Computed values

rhombohedral InSiPSe in R3m, No. 160 by HSE06 with spin-orbit coupling where it matters, over all directions → mean electron effective mass 0.37 electron masses
hexagonal LiBeP in P6_3mc, No. 186 by HSE06 with spin-orbit coupling where it matters, over all directions → mean electron effective mass 0.43 electron masses
orthorhombic Li2GaGeO3N in Ama2, No. 40 by r²SCAN → mean electron effective mass 0.38 electron masses
cubic Sr3PbS4 in Pm-3m, No. 221 by r2SCAN+rVV10 → mean electron effective mass 0.24 electron masses
monoclinic Bi2NiMnO6 in C2/c, No. 15 by r2SCAN+U, without spin-orbit coupling, over all directions → mean electron effective mass 0.65 electron masses
triclinic ordered Hf0.5Ti0.5S3 in P-1, No. 2, carriers: electrons by HSE06 with spin-orbit coupling where it matters, over all directions → mean electron effective mass 0.78 electron masses
triclinic Zr3SnO8 in P1, No. 1 by r²SCAN → mean electron effective mass 1.30 electron masses
Lu2Sn2O7 in P41212 by r2SCAN, without spin-orbit coupling, over all directions → mean electron effective mass 0.40 electron masses
trigonal NaLi2In3Se3S3 in P31m, No. 157 by HSE06 with spin-orbit coupling where it matters, over all directions → mean electron effective mass 0.44 electron masses
tetragonal HfTa6TeO20 in P-4m2, No. 115 by r2SCAN, without spin-orbit coupling, over all directions → mean electron effective mass 0.72 electron masses
Tl6Ge2O7 in P-3 by HSE06 with spin-orbit coupling where it matters → mean electron effective mass 0.41 electron masses
hexagonal ordered Ga0.5Al0.5SiAs in P6_3mc, No. 186 by HSE06 with spin-orbit coupling where it matters, over all directions → mean electron effective mass 0.37 electron masses
ZnIn2NF5 in Pmn21 by r2SCAN+rVV10, without spin-orbit coupling, over all directions → mean electron effective mass 0.32 electron masses
TmCrS3 in P6322 by r2SCAN, over all directions → mean electron effective mass 1.76 electron masses
orthorhombic HgTa3O7F3 in Amm2, No. 38 by r2SCAN, without spin-orbit coupling, over all directions → mean electron effective mass 0.68 electron masses
defect chalcopyrite CdAl2S4 in I-4 by r2SCAN+rVV10, without spin-orbit coupling, over all directions → mean electron effective mass 0.30 electron masses